Computed values

formula  space group  case  method  remark  result  measured
Ti2Pt3Pd3  P63/mmc  neutral Pt-on-Pd antisite, 48-atom cell  optB88-vdW  -  DOS near E_F (about ±0.4 eV) 0.449 states/eV per atom  -
NaCl-type MgSe  -  -  MS-B86bl  -  direction-averaged hole mass m_h (harmonic mean) 0.392 m₀  -
YRhZn  -  (10-10) film, approximately 12 Å thick, indexed in the ordered unit cell, with Ir on the outermost Rh sites  optB88-vdW  -  DOS near E_F (about ±0.2 eV) 0.398 states/eV per atom  -
(110) monoclinic Sc₈FeCu₂ surface  C2/m  thickness t = 4.5 Å  DFT (r2SCAN)  -  DOS near E_F (about ±0.2 eV) 1.251 states/eV per atom  -
YSc2N3  P-3m1  neutral N vacancy (next to 6 Sc), 24-atom cell, from the pure elements  DFT-PBEsol  -  energy of formation 3.55 eV  -
cubic Cu₂O  Pn-3m  -  r2SCAN+D4  doubtful: it includes the strain energy of another functional's geometry  formation energy from the elements -0.48 eV per atom  formation enthalpy -168.6 kJ/mol (cubic)
Ti2V2C3N  R-3m  (11-20) surface, 4.4 Å film  DFT-PBEsol  -  surface energy γ 3.58 J m-2  -
Ga3AlAs4  P3m1  neutral Al-on-Ga antisite (site 3 of 6), 48-atom cell  OFR2  -  calculated largest E_g near the Fermi energy 0.855 eV; calculated electronic gap between occupied and empty levels 0.855 eV  Ga0.75Al0.25As (alloy, F-43m): band gap 1.81 eV (film, 300 K, direct, reflectivity)
monoclinic CoSBr  C2/m  -  PBEsol+DMFT  -  maximum long-time d-shell magnetic moment in the paramagnetic phase 0.043 μB; max. d-shell μ_inst 1.317 μB  -
(110) monoclinic La₃Ga₂Ge₄ surface  C2/m  thickness t = 12.0 Å  HISS  doubtful: it includes the strain energy of another functional's geometry  surface energy γ 0.75 J m-2  -
VMoNbS6  -  neutral S vacancy (next to 1 Nb and 2 V) in a sheet, 27-atom cell, from the pure elements  PET-OMat-S (machine-learned potential)  -  energy of formation 1.83 eV  -
tetragonal CrRu₂Co  P4/mmm  neutral Ru antisite on the Co site, 32 atoms per supercell, pure elements as reference  SevenNet-0 (machine-learned potential)  doubtful: it relaxed to a cell whose proportions differ from the given one's by over 8%  energy of formation -0.03 eV  -
hexagonal W₂MoS₄Se₂  P-6m2  Bi dopant on a Mo site, 1 in every 4 substituted  DFT-PBEsol  doubtful: it includes the strain energy of another functional's geometry  substitution energy 6.28 eV  -
Pb2SeTe  Pmmn  (100) surface, 4.4 Å film  DFT (r2SCAN)  -  surface energy γ 0.21 J m-2  -
(001) monoclinic HgPb₂Br₄ surface  C2/m  thickness t = 14.4 Å  HSE12s  -  VBM depth below vacuum 6.94 eV  -
tetragonal MgNi₄As₂  P4₂/mnm  neutral As vacancy, 28 atoms per supercell, pure elements as reference  rSCAN  doubtful: it includes the strain energy of another functional's geometry  energy of formation 1.92 eV  -
RbMnCl2Br  I4/mcm  -  DFT-PBEsol  -  lattice parameter a 6.939 Å; c 10.64 Å  -
HgZn7Se8  Pm  neutral Se vacancy (site 5 of 8), 32-atom cell  GW (G0W0@HSE06)  -  calculated largest E_g near the Fermi energy 2.062 eV; calculated electronic gap between occupied and empty levels 2.062 eV  -
tetragonal Hf₂In₄Ga  P4/mbm  -  r2SCAN-L  -  DOS near E_F (about ±0.4 eV) 0.486 states/eV per atom  -
cubic PuO₂  Fm-3m  Cl dopant on an O site, 1 in every 16 substituted  hybrid DFT (HSE06)  doubtful: the cells may be in different spin or electronic states, so their differences needn't come from the stated change  DOS near E_F (about ±0.4 eV) 0.349 states/eV per atom  -
rhombohedral Zn₂CrAl₃O₈  R-3m  neutral native O interstitial, 28-atom host supercell  DD-r2SCANH  -  calculated largest E_g near the Fermi energy 6.401 eV; calculated electronic gap between occupied and empty levels 6.401 eV; M_tot per cell 6 μB; largest local magnetic moment (spin contribution) 2.578 μB  -
monoclinic Cd₂ZnSSe₂  Pm  -  B3PW91  -  calculated largest E_g near the Fermi energy 2.025 eV; calculated electronic gap between occupied and empty levels 2.025 eV  -
Sr2ScSbO6  P21/c  (010) surface, 8.5 Å film  r2SCAN+rVV10  -  calculated VBM–CBM gap 2.69 eV  -
(110) cubic EuHg surface  Pm-3m  thickness t = 8.1 Å  HISS  doubtful  DOS near E_F (about ±0.2 eV) 0.696 states/eV per atom  -
(11-20) trigonal Si₄CGe₃ surface  P3m1  thickness t = 3.7 Å  rev-vdW-DF2  -  electron affinity (EA) 4.55 eV  -
hexagonal CaCu₂Si  P6₃/mmc  Zn dopant on a Cu site, 1 in every 16 substituted  DFT (r2SCAN)  -  lattice parameter a 4.071 Å; c 9.924 Å; mean dopant–neighbour distance over the 6 closest atoms 2.535 Å; relative change in mean atomic volume 0.445 %  -
tetragonal Zr₂InAl  I4/mmm  -  DFT (r2SCAN)  -  DOS near E_F (about ±0.4 eV) 0.619 states/eV per atom  -
AgNO3  P21212  Na substituting for Ag, 1 in 8  DD-r2SCANH  -  calculated largest E_g near the Fermi energy 5.327 eV; calculated electronic gap between occupied and empty levels 5.327 eV  -
orthorhombic Gd₃InO₆  Cmc2₁  neutral Gd vacancy (site 1 of 2), 40-atom host supercell  DFT (r2SCAN)  -  M_tot per cell 74 μB; largest local magnetic moment (spin contribution) 6.739 μB  -
tetragonal InAl₈  I4/mmm  -  DFT (r2SCAN)  -  DOS near E_F (about ±0.2 eV) 0.403 states/eV per atom  -
tetragonal Fe₅Pt₂PdNi₂  P4/mmm  -  DFT (r2SCAN)  -  lattice parameter a 2.666 Å; c 18.10 Å  -
CdGeTeO6  P312  (11-20) surface, 7.6 Å film  hybrid DFT (HSE06)  -  VBM depth below vacuum 8.35 eV  -